Hf2TiTe3H6 (Cm) was studied in PET-OMAD-S (machine-learned potential), where its volume equals 12.8 Å³/atom.

Within DFT-PBEsol, hafnium nickel carbide (HfNiC) (P-62m) is found to have a formation energy of -0.41 eV/atom.

Al4P3As (R3m) (at 4 GPa) was studied in DFT-r2SCAN, where its volume equals 20.2 Å³/atom.

Within DFT-PBEsol, PbSi4C2Ge3 (Imm2) is found to have an elastic Debye temperature of 375.8 K.

Within MACE-MPA-0 (machine-learned potential), NiAs-type NbS (P63/mmc) (+2% uniaxial strain along [1-100]) is found to have an energy relative to the unstrained cell of 2.831 meV/atom and a uniaxial stress, positive in tension of 2.954 GPa.

magnesium titanium nitride (MgTiN2) (R-3m) was studied in DFT-PBEsol, where its computed smallest direct gap equals 1.419 eV.

Within DFT-r2SCAN, Hg4MgSeTe4 (Imm2) is found to have a volume of 33.9 Å³/atom.

Within rVV10, Hf2Se4BrCl3 (P1) is found to have a mean electron effective mass of 0.82 m_e.